First-principles data

Crystal; Space group; Case; Theory; Remark; Result
Au1 In4 Rh1; -; (101) film, thickness ≈ 7 Å, indexed as {111} in the underlying cubic cell, Tl substituted for the outermost In; PBEsol; doubtful; density of states within about 0.2 eV of the Fermi level 0.543 states/eV per atom
NdNi2Ge2; I4/mmm; (100) surface, 8.1 Å film; PBEsol; -; "density of states within about 0.2 eV of the Fermi level 1.817 states/eV per atom; spin polarisation near the Fermi level 69.50 %; largest spin moment on one atom 3.406 μB"
Cd1 Sb2; P-3m1; -; PBEsol; -; "density of states within about 0.2 eV of the Fermi level 0.418 states/eV per atom; shear modulus (Hill average) 20.37 GPa; Young's modulus (Hill average) 53.93 GPa; elastic constant C11 83.73 GPa; elastic constant C12 28.01 GPa; elastic constant C13 42.11 GPa"
Ag1 In1 Ti1 Zn1; P4mm; -; r2SCAN; -; "density of states within about 0.2 eV of the Fermi level 0.510 states/eV per atom; mean Fermi velocity 4.272 10⁵ m/s"
Co2 Sn3; P63/mmc; -; r2SCAN+rVV10; -; density of states within about 0.2 eV of the Fermi level 0.662 states/eV per atom
C2 In2 V1 Zr3; P3m1; (11-20) surface, thickness t = 8.1 Å; TASK; -; density of states within about 0.2 eV of the Fermi level 0.494 states/eV per atom
YTe2; P4/nmm; (100) surface, 19.7 Å film; WC; doubtful; density of states within about 0.2 eV of the Fermi level 0.247 states/eV per atom
HfPd4Zn5; P4/mmm; (101) surface, 12.1 Å film; LDA; -; density of states within about 0.2 eV of the Fermi level 0.427 states/eV per atom
Ag2 Cu1 Se4 Sn1; I-42m; (100) surface, thickness t = 14.2 Å; HSE06; -; density of states within about 0.2 eV of the Fermi level 0.376 states/eV per atom
Pd6CuAl2; Fmmm; (001) surface, 6.1 Å film; LDA; -; density of states within about 0.2 eV of the Fermi level 0.424 states/eV per atom
B1 Co1 N1 Sc1; P4/nmm; (100) surface, thickness t = 9.9 Å; r2SCAN; -; density of states within about 0.2 eV of the Fermi level 0.382 states/eV per atom
VRh8; I4/mmm; (100) surface, 8.0 Å film; PBEsol; -; density of states within about 0.2 eV of the Fermi level 1.212 states/eV per atom